Within MACE-MPA-0 (machine-learned potential), the (100) face of monoclinic VWSi4 (C2/m, monoclinic) (7.9 Å thick film) is found to have a surface energy γ of 1.89 J m-2.
Within PBEsol, the (010) face of orthorhombic Ge2N2O (Cmc21, orthorhombic) (5.8 Å thick film) is found to have a surface energy γ of 1.62 J m-2.
The (11-20) face of rhombohedral Al4P2AsSb (R3m, rhombohedral) (10.1 Å thick film) was studied in LDA (remark: doubtful: it includes the strain energy of another functional's geometry), where its surface energy γ equals 0.80 J m-2.
Within PET-OMAD-S (machine-learned potential), the (010) face of monoclinic Ga2Se3 (18.0 Å thick film) is found to have a surface energy γ of 0.36 J m-2.